- K5Sr2As3 in I4/mmm, tetragonal: DFT-PBE volume 37 Å³/atom
- HfSn2GeO8 in Pmmm, orthorhombic: DFT-PBEsol volume 12 Å³/atom
- HfSnO4 in Cmmm, orthorhombic, -1.2% uniaxial strain along [100]: DFT-PBEsol lattice constant a 6.692 Å, lattice constant b 6.818 Å, lattice constant c 3.210 Å, density 8.188 g/cm³, mean distance to the nearest neighbour 2.061 Å, shortest distance from O to its first shell of neighbours 2.049 Å
- zinc-blende CdTe in F-43m: PBE0 calculated band gap 1.7 eV [observed: band gap 1.45 eV (cubic)]